Simulation summary

PET-OMAD-S (machine-learned potential) predicts that NbSe [P63/mmc, no. 194] (fixed NbS cell) has a shear modulus (VRH average) of 114.2 GPa, a polycrystalline Young's modulus (Hill) of 301.1 GPa, a stiffness matrix element C11 of 315.1 GPa, a stiffness matrix element C12 of 207.8 GPa, a stiffness matrix element C13 of 276.5 GPa and a stiffness matrix element C33 of 480.3 GPa. hybrid DFT (HSE06) predicts that NiCu3Al8 [C222] (at 12 GPa) has a density of states within about 0.4 eV of the Fermi energy of 0.275 states/eV per atom. HSE12 gives VTl2SCl5 [I4mm, no. 107] (under biaxial strain of +2% in the (001) plane) a calculated minimum direct band gap of 2.507 eV. hybrid DFT (HSE06) gives SnFe2Sr3S9 [P-3m1, no. 164] a density of states within about 0.4 eV of the Fermi energy of 0.347 states/eV per atom, a spin polarization near the Fermi level of -17.84 % and a maximum spin magnetic moment on a single atom of 3.509 μB.